## Cd2Hg3Zn3Te8 (P-4), Ga substituting for Zn (site 2 of 2), 1 in 6
GAM results
calculated gap between the highest occupied and lowest unoccupied levels: 0.000 eV

## Cd2 Mg2 S3 Te1 (#160), Bi_Te, 1 in 4
r2SCAN meta-GGA results
remark: doubtful: the moment doesn't fit the electron count, so bands are partly filled on this k-mesh
calculated gap between the highest occupied and lowest unoccupied levels: 0.000 eV

## Cu1 F5 Hg1 (#12)
HSE03 results
calculated gap between the highest occupied and lowest unoccupied levels: 2.087 eV
largest on-site spin moment: 1.277 μB

## Al6Ge5 (R-3c), Cl substituting for Al, 1 in 24
DFT (PBEsol) results
calculated gap between the highest occupied and lowest unoccupied levels: 0.000 eV

## C2 Hg1 I1 K1 N2 (#63), Ga_Hg, 1 in 6
HSE06 hybrid DFT results
calculated gap between the highest occupied and lowest unoccupied levels: 0.000 eV

## Hf1 Se8 Ti1 Zr2 (#156), Te_Se (site 7 of 8), 1 in 32
rev-vdW-DF2 results
calculated gap between the highest occupied and lowest unoccupied levels: 0.032 eV

## Cu3Nb2O8 (P-1), Sc substituting for Cu (site 2 of 2), 16.7% Sc
HSE06 hybrid DFT results
remark: not the ground state
calculated gap between the highest occupied and lowest unoccupied levels: 1.946 eV
M_tot per cell: 4 μB
largest on-site spin moment: 0.758 μB

## S2 Se2 Sn1 Zr1 (#8), Bi_Sn (5-fold site), 1 in 4
r2SCAN meta-GGA results
calculated gap between the highest occupied and lowest unoccupied levels: 0.000 eV

## InGa3P2As2 (P3m1), neutral P vacancy (next to 1 Ga and 3 In), 32-atom cell
DFT (PBEsol) results
calculated gap between the highest occupied and lowest unoccupied levels: 0.000 eV

## Ag1 Cd2 In1 Se4 (#121), Pb_In, 1 in 4
DFT-LDA results
calculated gap between the highest occupied and lowest unoccupied levels: 0.000 eV

## Mo1 S1 Se1 (#156), Bi_Se (site 3 of 3), 1 in 12
HSE06+D3(BJ) results
calculated gap between the highest occupied and lowest unoccupied levels: 0.000 eV

## Hg3 S1 Se2 (#8), Cd_Hg (next to 1 S and 3 Se), 1 in 18
HSE06 hybrid DFT results
calculated gap between the highest occupied and lowest unoccupied levels: 0.149 eV

## Cd1 Cu2 S1 Sn1 Te3 (#8), Se_Te (site 2 of 2), 1 in 12
HISS results
calculated gap between the highest occupied and lowest unoccupied levels: 1.202 eV

## Hg7 Se1 Te6 (#8), neutral V_Te (site 1 of 6), 42-atom cell
DFT-LDA results
calculated gap between the highest occupied and lowest unoccupied levels: 0.000 eV

## As2 Ir1 La1 (#166)
BEEF-vdW results
calculated gap between the highest occupied and lowest unoccupied levels: 0.047 eV

## Cd2 Hg1 O3 (#8)
DFT-LDA results
calculated gap between the highest occupied and lowest unoccupied levels: 0.000 eV

## O4 Si1 Zn2 (#122), vanadium atom occupying a Si lattice site, 1 in 4
HSE06 hybrid DFT results
calculated gap between the highest occupied and lowest unoccupied levels: 2.463 eV
M_tot per cell: 1 μB
largest on-site spin moment: 0.801 μB

## Ba2 Bi2 Zn1 (#15), Sb_Zn, 1 in 6
DFT-LDA results
calculated gap between the highest occupied and lowest unoccupied levels: 0.000 eV

## Cd1 Cu2 S4 Sn1 (#31), Zn_Cd, 1 in 4
evGW0@r2SCAN results
calculated gap between the highest occupied and lowest unoccupied levels: 0.368 eV

## wolframite-type NiMoO4, Re_Ni, 1 in 4
DFT (PBEsol) results
remark: not the ground state; doubtful: the moment doesn't fit the electron count, so bands are partly filled on this k-mesh
calculated gap between the highest occupied and lowest unoccupied levels: 0.000 eV

## rock-salt SnSe (#225), Hf_Sn, 6.25% Hf
r2SCAN meta-GGA results
calculated gap between the highest occupied and lowest unoccupied levels: 0.000 eV

## La2 O7 Ti1 Zr1 (#74), neutral La_Zr, 44-atom cell
OFR2 results
remark: doubtful: the k-points may have missed a band edge, or a crossing of bands
calculated gap between the highest occupied and lowest unoccupied levels: 0.058 eV

## Hf2TiS6, neutral S vacancy in a sheet, 36-atom cell
HISS results
calculated gap between the highest occupied and lowest unoccupied levels: 1.954 eV
M_tot per cell: 2 μB
largest on-site spin moment: 0.835 μB

## Cu4 Ga1 La1 (#216), Au_Cu, 1 in 16
DFT (PBEsol) results
calculated gap between the highest occupied and lowest unoccupied levels: 0.000 eV